Calculated properties

Crystal & Space group & System & Method & Remark & Result \\
\hline
wurtzite GaN & P6$_3$mc & Ga-site Cd adjacent to N-site F, charge +1, atom: F with 3 Ga at 2.12 to 2.18 Å and 1 Cd at 2.39 Å, part of the defect & HSE06 ΔSCF on r²SCAN geometries & such values missed their lab check, which had only other elements & ΔE$_B$(F 1s) relative to F_N (q = +2) -0.38 eV \\
bare Co(0001) & - & F atom (bonded to C; one of 3 alike) of intact adsorbed CF3COOH, coverage 1.19 per nm² & r²SCAN ΔSCF on r²SCAN+rVV10 geometries & not checked against measurements & F 1s BE shift (after adding the work function of the surface without adsorbates, reference: F attached to C in CF$_3$COOH vapor) -2.05 eV; F 1s BE shift, initial-state part (adsorbate-free surface WF added, reference: F bonded to C in gas-phase CF$_3$COOH) 0.00 eV; electronic relaxation part of the work-function-corrected fluorine 1s XPS shift vs. F attached to C in CF$_3$COOH vapour (Φ of the adsorbate-free surface added) -2.05 eV \\
bare RuAl(110) & - & F atom (in FS; bonded to S) of reacted SF4 (split into FS (on Ru), F (on Al) and 2 × F (on Al and Ru)), coverage 1.00 per nm² & PBEsol ΔSCF on r²SCAN+rVV10 geometries & not checked against measurements; other products may be lower & ΔE$_B$(F 1s) + Φ(adsorbate-free surface), relative to the average over 4 F bonded to S in gaseous SF$_4$ -5.40 eV \\
Si(100)-(2×1) slab with one OH at the same end of every dimer in a row and one H at the opposite end & - & F atom (in a molecule with no bond to the surface; bonded to Cl) of intact adsorbed ClF3, θ = 0.85 nm⁻² & HSE06 ΔSCF on r²SCAN+rVV10 geometries & not checked against measurements; the surface is metastable, as it has a lower form; at best metastable, as a reacted form is lower; less sure, as electrons probably drifted into a level that the hole pulls down; a charge-transfer final state, so the main line may lie higher & shift in fluorine 1s binding energy from that of fluorine bonded to chlorine at a distance of 1.61 Å in ClF$_3$ vapour -5.43 eV \\
hydroxylated (0001) surface of hexagonal La$_2$O$_3$ with 10.0 OH groups per nm² & - & F atom (bonded to C; one of 6 alike) of intact adsorbed hexafluoroacetylacetone (enol), θ = 0.83 nm⁻² & HSE06 ΔSCF on r²SCAN+rVV10 geometries & not checked against measurements; one of several forms of this termination; the surface is metastable, as it has a lower form; a bond of the surface opens; a little less sure, as it converged slowly & F 1s chemical shift relative to F bonded to C in gas-phase Hhfac, mean over 6 alike atoms -2.46 eV \\
HfO$_2$(-111) (monoclinic, clean surface) & - & F atom (bonded to C; one of 5 alike) of intact adsorbed hexafluoroacetylacetone (enol), θ = 0.76 nm⁻² & PBEsol ΔSCF on r²SCAN+rVV10 geometries & not checked against measurements; at best metastable, as a reacted form is lower & F 1s chemical shift relative to F bonded to C in gas-phase Hhfac, mean over 5 alike atoms -1.11 eV \\
OH-terminated amorphous Al$_2$O$_3$ (7.2 OH nm⁻²) & - & F atom (bonded to Ta, and to Al of the surface) of intact adsorbed TaF5, θ = 0.90 nm⁻² & PBEsol ΔSCF on r²SCAN+rVV10 geometries & not checked against measurements; one small patch, and a learned potential made the glass; the surface is metastable, as it has a lower form; a bond of the surface opens & F 1s CLS relative to gas-phase TaF$_5$ (F bonded to Ta, averaged over 5 atoms) -2.91 eV \\
pristine TiN(100) & - & F atom (in C4F5; bonded to C; one of 4 alike) of reacted hexafluorobutadiene (split into C4F5 (on Ti) and F (on Ti)), θ = 0.86 nm⁻² & PBEsol ΔSCF on r²SCAN+rVV10 geometries & not checked against measurements; other products may be lower; the hole is probably overscreened in this small cell; a charge-transfer final state, so the main line may lie higher & ΔE$_B$(F 1s) + Φ(adsorbate-free surface), relative to gaseous C$_4$F$_6$ F bonded to C at 1.31 Å -3.33 eV \\